Zn2AlO2N in Cmc21, Al vacancy
functional: r2SCAN with HSE06 band edges
remark: further charges may be stable
transition level (+/-) above E_v: 1.79 eV
transition level (+/-) below E_c: 1.52 eV
double acceptor level (-/2-) above E_v: 3.03 eV
double acceptor level (-/2-) below E_c: 0.28 eV

AgAl3As2Se2 in P-4m2
functional: r2SCAN
shortest Al–Se distance: 2.43 Å
shortest Al–As distance: 2.45 Å
shortest Ag–Se distance: 2.65 Å

Ba2Yb(BO3)2Cl in P21/m
functional: r2SCAN
theoretical minimum direct band gap: 0.99 eV
theoretical electronic band gap E_g with SOC included: 0.78 eV

Sr3EuRhO6(02-21) surface in R-3c, top layer O (out of SrEuO2), then O, Sr2Rh, O, O and SrEuO2, from the bulk band edges
functional: r2SCAN
electron affinity (EA): 3.29 eV

Zr2Co in I4/mcm, (211) surface, ending in Co over Zr
functional: r2SCAN
average surface stress (f_xx + f_yy)/2 (positive in tension): 1.3 N/m

Hf2ON2 in P1, Hf self-interstitial
functional: r2SCAN with HSE06 band edges
remark: further charges may be stable
transition level (3-/4-) above E_v: 3.12 eV
transition level (3-/4-) below E_c: 0.04 eV

NpI3(001) surface in Cmcm, top layer I, then NpI, I and I, from the bulk band edges
functional: HSE06
ionization potential (IP): 6.62 eV

YSi3N5 in P2_12_12_1, small electron polaron
functional: r2SCAN
E_trap: 0.51 eV
trap level below the conduction band edge: 2.27 eV
distortion energy E_dist: 1.76 eV
hopping barrier: 0.22 eV

Ba10Bi7Sb3O30 in P-1, substitutional N on the O site, Wyckoff 2i, x = 0.37, y = 0.57, z = 0.12, growth conditions giving the defect its lowest formation energy
functional: r2SCAN with HSE06 band edges
defect formation energy with E_F halfway between the VBM and CBM: 4.41 eV

YB3O6 in Ibam, Mg on Y's site, in the growth that favours it most
functional: r2SCAN with HSE06 band edges
remark: further charges may be stable
defect formation energy with E_F halfway between the VBM and CBM: 1.07 eV

BaZnGa2Si(001) surface in Imm2, top layer Ga, then ZnGa
functional: r2SCAN
WF: 4.25 eV

cubic Sc2O3, substitutional Cl on the O site
functional: HSE06
E_ZPL (hole capture, initial charge 0): 5.07 eV
lattice relaxation energy for hole capture by the 0 charge state: 1.11 eV
average vibrational quantum for hole capture by a center of charge 0: 62 meV
lower-bound Huang-Rhys factor for capture of a hole by the defect with charge 0: 18.0
classical NMP hole-capture barrier (initial charge state 0): 3.52 eV
free-to-bound emission peak (radiative hole capture, initial q = 0): 3.96 eV